Simulation summary

formula & space group & case & functional & remark & slope of the migration barrier with tensile biaxial strain in the (001) plane (minimum over orientations) [meV/%] & slope of the migration barrier with tensile biaxial strain in the (001) plane (maximum over orientations) [meV/%] & slope of the migration barrier with tensile strain under uniaxial stress along [110] (minimum over orientations) [meV/%] & slope of the migration barrier with tensile strain under uniaxial stress along [110] (maximum over orientations) [meV/%] \\
\hline
cubic Sc$_{2}$O$_{3}$ & Ia$\bar{3}$ & migration of the Ti interstitial, path: the lowest for long-range travel, charge +2 & GGA-PBEsol & the supercell may bias an open shell's anisotropy; not checked against measurements & -233 & 102 & -188 & 96 \\